When strontium peroxide (SrO₂) in Cmcm is calculated with DD-r²SCANH, the computed band gap E_g is 6.36 eV.